DFT results

| Crystal | System | Method | Remark | Frozen-atom removal energy (to take neutral N far away with every atom frozen) [eV] |
|---|---|---|---|---|
| TiN(100) slab, bare before N was replaced by 3 Cl at 2.8 per nm² | recoil ejection of N from the surface, T = 0 K, cell area A = 0.71 nm², outward recoil ⊥ surface, N bound to 4 substrate Ti atoms, height −2.65 Å relative to the topmost atom | PBEsol on r2SCAN geometries | not checked against measurements | 8.76 |